With LAK on r2SCAN geometries, we obtain for an O atom (bonded to 2 In and 2 Zn; 2.85 Å from the defect) at an O vacancy (charge +2; the missing O was bonded to 1 In, 1 Ga and 2 Zn; nearest metals In at 2.2 Å, Ga at 2.4 Å, Zn at 2.4 Å, Zn at 2.5 Å and In at 3.6 Å) in non-crystalline InGaZnO4 formed by cooling at 270 kelvin per picosecond (remark: such values missed their lab check; a learned potential made the glass) a ¹⁷O QCC (C_Q) of -1.96 MHz.
Calculations on the solute H3NSO3 in liquid H2O (singlet, protonated at amide N; ligand, in any protonation state: sulfamate) with ωB97M-V/SMD//B3LYP-D4 with no outer waters yield a most negative IAO atomic charge among the donor atoms of -0.99 e and an intrinsic atomic orbital (IAO) charge of the most positive hydrogen of 0.394 e.